Calculated properties

OH-covered a-SiO2 with 4.1 OH sites per nm², reaction O-H* + SiH2(NEt2)2 → O-SiH(NEt2)2* + H2 (first ligand exchange), cell area 1.45 nm²
functional: r2SCAN+rVV10
remark: one patch of a glass that a learned potential made
H-H distance at the transition state (a bond that the reaction forms): 1.07 Å
TS bond length of the new Si-O bond: 1.94 Å
TS bond length of the scissile O-H bond: 1.16 Å
TS bond length of the scissile Si-H bond: 1.68 Å
saddle-point imaginary-mode frequency (lower bound): 1081 1/cm

otherwise clean Si0.5Ge0.5(001)-(2×1) coherently strained to Si (−2.0% strain), reaction H* + H* → H2(g) (recombinative desorption) at neighbouring atoms of two dimers in one row (Ge-H and Ge-H), 2.36 nm² supercell
functional: r2SCAN+rVV10
remark: one random arrangement of the alloy
d(H–H) at the TS (bond formed): 1.04 Å
transition-state interatomic distance of the Ge–H bond broken in the reaction, smaller of two values: 1.81 Å
transition-state interatomic distance of the Ge–H bond broken in the reaction, larger of two values: 1.83 Å
lower bound on the imaginary mode frequency at the first-order saddle point: 917 1/cm